Calculated properties

According to DFT-r2SCAN, H3 N1 O6 Ra2 (No. 189) has a volume of 14.4 Å³/atom.

According to DFT-r2SCAN, the rubidium cerium copper fluoride Rb2CeCuF8 (No. 2) has a volume of 16.4 Å³/atom.

At the r2SCAN+U level, the barium beryllium uranium oxide Ba2Be2UO6 (No. 166) shows a volume of 14.7 Å³/atom.

At the DFT-r2SCAN level, intermetallic YMgZn5 (No. 62) shows a volume of 16.9 Å³/atom.

According to DFT-r2SCAN, the copper chromium sulfide Cu4CrS4 (No. 121) has a volume of 16.8 Å³/atom.

According to DFT-r2SCAN, intermetallic CaSc3In4 (No. 166) has a volume of 23.6 Å³/atom.

At the DFT-r2SCAN level, the cobalt manganese telluride CoMn2Te4 (No. 227) shows a volume of 25.9 Å³/atom.

At the DFT-r2SCAN level, MnNi8Al2 (C2/m) shows a volume of 11.2 Å³/atom.

At the DFT-r2SCAN level, intermetallic Sc5InGa6 (No. 71) shows a volume of 18.9 Å³/atom.

According to DFT-r2SCAN, intermetallic Y2Ni3Ga (No. 194) has a volume of 16.0 Å³/atom.

According to r2SCAN+U, F5 Fe6 O7 (No. 1) has a volume of 10.8 Å³/atom.

At the DFT-r2SCAN level, intermetallic TiIr2Al3 (No. 26) shows a volume of 15.1 Å³/atom.

According to r2SCAN+rVV10, Ag2 As1 Sb1 Te4 (No. 10) has a volume of 26.5 Å³/atom.

At the r2SCAN+U level, the copper iridium tantalum oxide CuIrTaO6 (No. 7) shows a volume of 11.0 Å³/atom.

According to DFT-r2SCAN, intermetallic Mg2NiAg (No. 123) has a volume of 15.9 Å³/atom.

According to DFT-r2SCAN, intermetallic SrPt2In2 (No. 11) has a volume of 23.4 Å³/atom.